Calculated properties

TiSi2(001) (Strukturbericht C54, clean surface), S atom (bonded to 2 O, and to Si of the surface) of intact adsorbed SO2, coverage = 0.64/nm2 by r2SCAN+rVV10 (remark: the thin slab distorts; the surface is metastable, as it has a lower form; at best metastable, as a reacted form is lower) => shortest S-O bond distance 1.55 Å, longest S–O bond 1.65 Å, adsorbate–surface S–Si bond length 2.34 Å, height h above the top non-H atom of the adsorbate-free slab 2.0 Å